| formula | symmetry | case | method | result |
|---|---|---|---|---|
| LuBiS$_2$I$_2$ | #59 | - | r2SCAN+D4, averaged at 300 K | mean hole mass 0.56 mₑ |
| LiSbS$_2$ | #43 | - | DFT-HSE06 | theoretical least direct gap 1.11 eV |
| RbNaNiF$_6$ | #160 | temperature: 300 | PET-OMat, anharmonic (SCPH), at 300 K (on a structure that the potential relaxed and DFT didn't) | volume at 300 K by SCPH in a learned potential 17.46 Å³ per atom |
| Li$_2$CdI$_4$ | #121 | - | r2SCAN+rVV10 | energy of formation -1.07 eV/atom |
| Be$_2$GeF$_6$ | #5 | - | r2SCAN+rVV10 | net moment 0.00 μB/atom |
| B2 sodium chloride | #221 | - | r2SCAN+rVV10 | net moment 0.00 μB/atom |
| LiBeB | #11 | - | isotropic Eliashberg theory in PBEsol | superconducting temperature by isotropic Eliashberg theory 0.0 K |
| Li$_{10}$Hf$_2$MoN$_8$ | #12 | - | DFT-r2SCAN | density 5.10 g/cm³; energy above competing phases 62 meV/atom; cohesive energy 4.49 eV/atom |
| BaPtBi | #187 | - | r2SCAN+rVV10, from the optical spectrum | plasma energy of the free electrons 3.97 eV |
| Sr$_3$Nb$_6$Si$_4$O$_{26}$ | #8 | - | DFT-r2SCAN | volume 13.8 Å³/atom |
| cesium hexachloropalladate(IV) (Cs$_2$PdCl$_6$) | #164 | - | r2SCAN+rVV10 | volume 28.4 Å³/atom |
| LiBe$_2$(BO$_3$)F$_2$ | #37 | - | DFT-r2SCAN | electronic permittivity 1.87 |
| Sr$_2$GaSbO$_6$ | #148 | - | DFT-HSE06 | volume 12.2 Å³/atom |
| CsZnP | #129 | - | r2SCAN+rVV10, averaged at 300 K | mean hole mass 0.54 mₑ |
| La₂Ni₂IrBi₄ | P4mm | - | the learned potential PET-OMATPES, at its own relaxed structure and not DFT's | volume, as a learned potential alone relaxes it 24.41 Å³ per atom; formation energy, as a learned potential alone relaxes it -0.483 eV per atom; energy above rivals, as a learned potential alone relaxes it 123 meV per atom |
| Sr$_3$Ca$_2$SnS$_6$ | #1 | gap: HSE06, wavelength: 589, thickness: 500 | r2SCAN with independent particles and HSE06's gap, at 589 nm | refractive index at 589 nm, if that lies below the direct gap 2.54; birefringence at 589 nm, if that lies below the direct gap 0.259 |
| delafossite AgTaN$_2$ | - | - | HSE06+D3 | volume 13.1 Å³/atom |
| RbGeSiH | #31 | - | DFT-r2SCAN | density 3.41 g/cm³; energy above competing phases 38 meV/atom; cohesive energy 3.06 eV/atom |
| Cs2KGeF7 | P4/mbm | - | DFT-r2SCAN | net moment 0.00 μB/atom |
| RbLiPb$_2$Te$_3$ | #187 | - | DFT-HSE06 | theoretical least direct gap 1.87 eV |
| ZnMoO2Br4 | C2 | - | DFT-HSE06 | theoretical least direct gap 2.49 eV |
| PtHf$_2$Se$_4$S$_2$ | #156 | - | r2SCAN+D4 | energy of formation -1.27 eV/atom |
| SrSn$_2$ | #166 | - | linear response in PBEsol | electron-phonon coupling λ 0.13 |
| K2PbCl6 | P-31m | - | r2SCAN+rVV10 | density 2.92 g/cm³; energy above competing phases 94 meV/atom; cohesive energy 2.93 eV/atom |